Calculated properties

near-interfacial H_i defect in an a-Al₂O₃/a-In₃GaZn₂O₈ stack, on the a-In₃GaZn₂O₈ side, 3.3 Å from interface 2, bonds: 1 O at charge +1, 1 In and 1 Zn at charge -1
functional: r2SCAN
remark: one site in one model; one charge is only metastable; the glass itself may hold the carrier; the same calculation in HSE06 missed its lab check
thermodynamic transition level ε(+1/-1) relative to the valence band maximum of amorphous In₃GaZn₂O₈: 1.90 eV

near-interfacial H_i defect in an a-HfO₂/a-In₃GaZn₂O₈ stack, on the a-In₃GaZn₂O₈ side, 3.6 Å from interface 2, bonds: 1 O at charge +1, 1 Ga and 1 In at charge -1
functional: HSE06
remark: one site in one model; one charge is only metastable; its depth differs with its charge; this method missed its lab check
thermodynamic transition level ε(+1/-1) relative to the valence band maximum of amorphous In₃GaZn₂O₈: 3.34 eV
energy from the +1/-1 transition level up to the amorphous In₃GaZn₂O₈ CBM: -1.08 eV
thermodynamic transition level ε(+1/-1) relative to the valence band maximum of amorphous HfO₂: 3.45 eV
energy from the +1/-1 transition level up to the amorphous HfO₂ CBM: 2.11 eV